First-principles data

HISS predicts that interstitial hydrogen in low-density amorphous InGaZnO$_4$ (5.53 g/cm³) (per-site values, averaged) (remark: a learned potential made the glass; leaves out levels buried in the valence band, so may be too shallow) has a filled Kohn-Sham defect level of H relative to the conduction band minimum (CBM) in the -1 charge state of -2.85 eV.
r²SCAN+rVV10 predicts that brookite TiO2 with 2 Al for Ti and 2 Sb for Ti in 8 formula units (lowest-energy configuration found, zero stress) (remark: this method missed its lab check; these methods wrongly put other TiO2 phases below rutile; the brookite cell's phonons weren't tested) has an E − E$_{rutile}$ of 93.8 meV per formula unit.
RPBE gives atomic sulfur on the ruthenium (0001) surface with all fcc hollow sites occupied by hydrogen (adsorbate surface density 0.99 × 10¹⁸ m⁻²) a d$_{min}$(S_ads-Ru_surf) of 2.32 Å.
r²SCAN-D4/SMD//B3LYP-D4 with no outer waters predicts that the formation of [Fe(C$_4$H$_5$O$_4$)(OH)(H$_2$O)$_4$]⁺ and H$_2$O from [Fe(H$_2$O)$_6$]³⁺ and C$_4$H$_4$O$_4$²⁻ in aqueous solution (ligand, in any protonation state: succinate) (remark: the same calculation in ωB97M-V/SMD missed its lab check; the method's mean absolute error on like measurements is 8.8 log units) has a log K for binding at 25 °C of 30.2.
ωB97M-V without VV10//ωB97X-D3(BJ) gives gaseous CdMe (name: methylcadmium) a μ of 0.07 D.
GGA-PBEsol gives the band of the bend of GeH bonded to Ge and two Si (2 modes per cell) at the reacting site after the step SiH4(g) → SiH3* + H* (at the two atoms of one dimer (bare Ge and bare Ge)) on otherwise H-covered Si(001)-2×1 (2.4 nm² cell) (remark: not checked against measurements; the product may have lower forms) an infrared intensity per cell for polarization perpendicular to the surface of 0.4 km/mol.
r²SCAN on HSE06 geometries predicts that the vacancy–Y complex (v$_{O}$–Y$_{Hf}$) in monoclinic hafnium oxide [P2$_1$/c] (charge 0, spin 1/2, on the O site with 3 Hf at a mean 2.08 Å, about C1 symmetry, nucleus: Hf with 6 O at 2.03 to 2.22 Å, with the most spin) (remark: hardly checked against measurements for such a metal; the orbital term is left out, and may be large; the isotropic part lacks core polarization) has an isotropic hyperfine coupling constant of ¹⁷⁷Hf of 179 MHz and a dipolar ¹⁷⁷Hf hyperfine coupling constant T (A∥ = a$_{iso}$ + 2T) of 13.6 MHz.
r²SCAN-D4//PBE0-D3(BJ) predicts that the gas-phase reaction Zn(NHtBu)2 → Zn(NHtBu) + NHtBu (remark: not checked against measurements) has an enthalpy of bond dissociation at 298 K of 308.9 kJ mol⁻¹.
r²SCAN + defect scattering theory predicts that a Sc interstitial in scandium monosilicide [Cmcm] (remark: not checked against measurements; another form has nearly the same energy) has a direction-averaged residual resistivity per atomic percent in the dilute limit of 42.1 μΩ cm per at.%, an a-axis residual resistivity per atomic percent in the dilute limit of 72.3 μΩ cm per at.%, a dρ_0,b/dc (c → 0) of 42.9 μΩ cm per at.% and a Δρ$_0$,c per at.% in the dilute limit of 11.1 μΩ cm per at.%.
r²SCAN+rVV10 gives parallel-stacked 6-layer WSe$_2$ with an AbA BcB AbA BcB AbA BcB sequence (stacking order: bottom → top, anions: uppercase) (remark: not checked against measurements) a site-averaged electrostatic potential difference φ_2 − φ_1 (layers indexed bottom to top) of -39.0 mV, a net electron transfer from layer 1 to the overlying layer 2 of 1.37 ×10¹² cm⁻², a site-averaged electrostatic potential difference φ_3 − φ_2 (layers indexed bottom to top) of 47.3 mV, a net electron transfer from layer 2 to the overlying layer 3 of -1.50 ×10¹² cm⁻², a site-averaged electrostatic potential difference φ_4 − φ_3 (layers indexed bottom to top) of -47.1 mV and a net electron transfer from layer 3 to the overlying layer 4 of 1.51 ×10¹² cm⁻².
RPBE on rescaled rev-vdW-DF2 geometries gives the Ag_Ti point defect 4.2 Å beneath the Al-terminated (110) surface of γ-TiAl (Miller indices refer to the four-atom cell) (remark: the same calculation in rev-vdW-DF2 missed its lab check on pure metals) a substitutional energy of Ag at the Ti site (μ_Ag and μ_Ti from the pure solids) of 0.82 eV.
ωB97M-V//ωB97X-D3(BJ) gives electron-impact cracking of RuH$_2$(PF$_3$)$_3$ gas to RuH(PF$_3$)$_3$⁺ + H + 2e⁻ (remark: not checked against measurements) an E$_{th}$ (thermochemical, 0 K) of 10.33 eV.
r²SCAN with HSE06 band edges predicts that N at the O position in YAG (YAG) [Ia$\bar{3}$d] (remark: an unsure finite-size correction; the host's gap may be too narrow; this method missed its lab check) has a transition level ε(+/4+) measured from the VBM of 1.44 eV and a transition level ε(+/4+) measured down from the CBM of 4.81 eV.
rev-vdW-DF2 predicts that the elementary step Al(CH$_3$)ClI* + * → AlClI* + CH$_3$* on Al-terminated Al$_3$Ti(110) has an Al-C bond length in the transition state (breaking bond) of 2.69 Å, a magnitude of the imaginary vibrational wavenumber at the saddle point, slab kept rigid of 73 cm^-1, a q$_{ads}$(TS), net Bader charge of -1.35 e and a ZPE difference between transition state and initial state of -0.01 eV.
HSE06-D3(BJ)//r²SCAN+rVV10 predicts that the reaction O-H* + MoCl5 → O-MoCl4* + HCl at a full inhibitor layer of acetic acid (bound by AcOH + OH* → C2H3O2* + H2O; 4.1 per nm²), less one molecule per cell, on amorphous TiO2 with 4.1 OH per nm² (1.46 nm² cell) (remark: not checked against measurements; one patch of a glass that a learned potential made) has an energy of the separated products relative to the separated reactants of -1.27 eV.
r²SCAN with a full core hole gives an O atom (neighbours In at 2.07 Å (which has 5 O), Zn at 2.08 Å (4 O), In at 2.11 Å (6 O), In at 2.18 Å (6 O)) in a-InGaZnO (In:Ga:Zn = 2:1:2) (melt-quench model no. 4, without defects, 1 eV smearing, energy calibration from the experimental ZnO peak position) (remark: such values missed their lab check; a learned potential made the glass) an oxygen K-edge XAS onset (0.25 Mb cross-section threshold) of 532.01 eV, an E$_{centroid}$ (O K-edge XAS, 528–548 eV) of 538.31 eV, an oxygen K-edge absorption peak energy (1st of 2 peaks) of 533.9 eV and an absorption peak position E$_{peak}$ at the O K edge (peak 2 of 2) of 537.6 eV.
r²SCAN+rVV10 predicts that Ge-doped tetragonal Hf$_{0.5}$Zr$_{0.5}$O$_2$ (P42/nmc) with 6.25% of the cation sites substituted (coherent with the (001) plane of the polar phase at -1% biaxial strain, in its own most stable orientation, one SQS supercell (Hf$_{15}$Zr$_{15}$Ge$_2$O$_{64}$)) has an ECN(O) of 3.0 and a mean bond length at O sites of 2.091 Å.
HSE06 on r²SCAN+rVV10 geometries predicts that Hf$_{0.5}$Zr$_{0.5}$O$_2$:Fe (6.25 cat%) in the monoclinic P21/c phase with compensating V_O on 1.56% of sites (zero external stress, random alloy modelled by one Hf$_{15}$Zr$_{15}$Fe$_2$O$_{63}$ SQS) (remark: not checked against measurements) has a theoretical electronic band gap (counting any defect levels) of 3.78 eV.
RPBE//rev-vdW-DF2 gives the reaction cyclo[CH(O)CHCH2CHCHCH]* → cyclo[CCH(O)CHCH2CHCH]* + H* on Ir(211) a barrier height from the adsorbed reactant to the transition state of 1.46 eV.
PBE0-D3(BJ) gives the gas-phase reaction TaEt5 + NH3 → TaEt4(NH2) + C2H6 a transition-state imaginary wavenumber (magnitude) of 1318 cm^-1, a breaking N-H bond length in the transition state of 1.291 Å, a breaking Ta-C bond length in the transition state of 2.478 Å, a d(C-H) of the forming bond in the transition state of 1.412 Å and a d(Ta-N) of the forming bond in the transition state of 2.186 Å.
optB88-vdW//r²SCAN+rVV10 gives tetrakis(dimethylamido)hafnium adsorbed on a full inhibitor layer of trichloro(propyl)silane (bound by Si(nPr)Cl3 → SiC3H7* + 3 Cl*; 1.3 per nm²) on W (110), bare (1.48 nm² periodic slab model) (remark: not checked against measurements; the inhibitors move aside, over an unknown barrier) a molecular adsorption energy (negative if bound) of -1.44 eV.
r²SCAN gives a B interstitial defect in α-silicon nitride (remark: the guest may have taken a host atom's site) a QTAIM charge of the B atom with the defect in the +1 charge state of 2.25 e.
B2GP-PLYP-D3(BJ)//ωB97X-D3(BJ) predicts that electron-impact ion-pair formation from gas-phase CoFCl$_2$ giving CoCl$_2$⁺ and F⁻ (remark: not checked against measurements) has an E$_{th}$ (thermochemical, 0 K) of 9.90 eV.
B2GP-PLYP-D3(BJ)//ωB97X-D3(BJ) predicts that the gas-phase dissociative ionization e⁻ + IrCp(NCMe) → IrCp⁺ + MeCN + 2 e⁻ (NCMe: acetonitrile) (remark: not checked against measurements) has an E$_{th}$ (thermochemical, 0 K) of 8.25 eV.